| compound | space group | functional | share of sunlight that a flat surface absorbs [%] | ratio of the second-greatest to the greatest of the three principal plasma energies |
|---|---|---|---|---|
| Cu3AlO2 | P-3m1 | DFT (r2SCAN) | 51 | 1 |